We ran r2SCAN+U shifted to the HSE06 gap on KNiCl3 (P63cm) and found that its refractive index perpendicular to the c axis at 589 nm is 1.75 and its RI at 589 nm (along c) is 1.79.